DFT results

rev-vdW-DF2 run on selenium (Se) (C222₁) finished: average electron effective mass = 0.92 m₀
AK13 run on ordered ZnS₀.₂Se₀.₈ (I-4) finished: average electron effective mass = 0.22 m₀
mTASK run on ordered Mg₂Si₀.₅Ge₀.₅O₄ (F-43m) finished: average electron effective mass = 0.41 m₀
mBJ run on SnAu₂BaS₄ (I222) finished: average electron effective mass = 0.63 m₀
DFT (r2SCAN) run on Rb₂TeBrCl₃I₂ (Cm) (remark: doubtful) finished: average electron effective mass = 0.65 m₀
HSEsol run on MgLiCsS₂ (I-4m2) finished: average electron effective mass = 0.45 m₀
DFT (r2SCAN) run on Sc₄Pb₃O₉ (R-3m) finished: average electron effective mass = 0.39 m₀
vdW-DF run on ordered Hf₀.₅Zr₀.₅Se₂I₂ (P1) finished: average electron effective mass = 1.61 m₀
DFT (r2SCAN) run on Lu2Si2O7 (P21/c) finished: average electron effective mass = 0.47 m₀
r2SCAN+D3(BJ) run on ordered ZrS₁.₇₅Se₀.₂₅ (Cm), atomically thin sheet, 2 layers finished: average electron effective mass = 0.52 m₀
r2SCAN+D3(BJ) run on ordered Sn₀.₇₅Ge₀.₂₅S₀.₂₅Se₁.₇₅ (Cm), atomically thin sheet, 1 layer (remark: doubtful) finished: average electron effective mass = 0.35 m₀
DFT (r2SCAN) run on RbCsH₂BrCl₃ (C2) finished: average electron effective mass = 0.42 m₀
HSE12+SOC run on Pb₄O₂SBr₂ (C2/m) (remark: doubtful) finished: average electron effective mass = 0.88 m₀
SCAN+rVV10 run on SrSbO₂Cl (P2₁/m) finished: average electron effective mass = 0.95 m₀
WC run on GaYSe₂ (R-3m) finished: average electron effective mass = 0.54 m₀
DFT-LDA run on In3GaTeSe3 (Pm), sheet, 1 layer finished: average electron effective mass = 0.16 m₀
DFT (r2SCAN) run on PbMg₂F₆ (P-31m) (remark: doubtful) finished: average electron effective mass = 0.70 m₀
HLE16 run on ZnCuRbS₂ (Cmme) finished: average electron effective mass = 0.45 m₀
DFT (r2SCAN) run on Al₂Ga₂InBAs₆ (Cm) finished: average electron effective mass = 0.08 m₀
hybrid DFT (HSE06) run on ordered Ga₀.₅Al₀.₁₂₅In₀.₃₇₅As₀.₇₅Sb₀.₂₅ (Cm) finished: average electron effective mass = 0.05 m₀
DFT (PBEsol) run on SrCsTeF (P4/nmm) finished: average electron effective mass = 1.47 m₀
HSE12 run on ZrSe2 (P63mc), sheet, 1 layer finished: average electron effective mass = 0.39 m₀
r2SCAN+rVV10+SOC run on WSTe (R3m), atomically thin sheet, 1 layer (remark: doubtful) finished: average electron effective mass = 0.85 m₀
HSE12 run on ordered AlP₀.₄As₀.₄Sb₀.₂ (R3m) finished: average electron effective mass = 0.32 m₀